Simulation summary

CuPbO2, sheet / SevenNet-0 (machine-learned potential) / ΔE<sub>f</sub> -0.77 eV per atom
triclinic Pb<sub>2</sub>SSe (space group P-1), P-1 order / DFT-LDA / ΔE<sub>f</sub> -0.57 eV per atom
NaLiSO (space group P3m1) / LAK / ΔE<sub>f</sub> -1.21 eV per atom
hexagonal AuCuV<sub>2</sub>Se<sub>4</sub> (space group P-6m2) / DFT (PBE) / ΔE<sub>f</sub> -0.37 eV per atom
hexagonal Au<sub>2</sub>In (space group P6<sub>3</sub>/mmc) / DFT (PBEsol) / ΔE<sub>f</sub> -0.11 eV per atom
PtNi4CuAl6 (space group Pm) / r2SCAN meta-GGA (remark: doubtful: it includes the strain energy of another functional's geometry) / ΔE<sub>f</sub> -0.68 eV per atom
orthorhombic ZrMoPd<sub>6</sub> (space group Pmm2) / DFT (PBE) / ΔE<sub>f</sub> -0.42 eV per atom
PdPt5GeSi5 (space group Pm) / DFT (PBEsol) (remark: doubtful: it includes the strain energy of another functional's geometry) / ΔE<sub>f</sub> -0.61 eV per atom
orthorhombic ZrNiGeSi (space group Pmn2<sub>1</sub>) / DFT (PBE) (remark: doubtful: it includes the strain energy of another functional's geometry) / ΔE<sub>f</sub> -0.51 eV per atom
rock-salt NbN / DFT (PBE) (remark: doubtful: differences from other cells or methods may come from unequal k-meshes, smearings or other settings) / ΔE<sub>f</sub> -0.98 eV per atom [expt.: NbN (phase not stated): formation enthalpy -236.4 kJ/mol (298.15 K)]
Ag4Bi3Sb (space group P-6m2) / MACE-MPA-0 (machine-learned potential) / ΔE<sub>f</sub> 0.06 eV per atom
PtNiSi2 (space group Pmn21) / LAK (remark: doubtful: it includes the strain energy of another functional's geometry) / ΔE<sub>f</sub> -0.45 eV per atom
monoclinic HfCr<sub>2</sub>P<sub>12</sub> (space group C2/c) / DFT (PBE) / ΔE<sub>f</sub> -0.38 eV per atom
tetragonal MgO<sub>2</sub> (space group I4<sub>1</sub>/amd) / MACE-MPA-0 (machine-learned potential) / ΔE<sub>f</sub> -1.21 eV per atom [expt.: MgO2 (Pa-3): formation enthalpy -148.9 kcal/mol, or -2.152 eV/atom (298 K)]
tetragonal SnGeTe<sub>2</sub> (space group P4/mmm) / r2SCAN meta-GGA / ΔE<sub>f</sub> -0.10 eV per atom
hexagonal Ru<sub>2</sub>Ga<sub>3</sub> (space group P6<sub>3</sub>/mmc) / LAK (remark: doubtful: it includes the strain energy of another functional's geometry) / ΔE<sub>f</sub> -0.09 eV per atom